DFT results

Formula  System  Method  Remark  Free-to-bound emission peak (radiative hole capture, initial q = +5) [eV]
rhombohedral TiBaO₃  point defect Moᵢ  r²SCAN with HSE06 band edges  a lower state may be missing; an unsure finite-size correction; the guest may have taken a host atom's site; such peaks were too low in GaN  1.44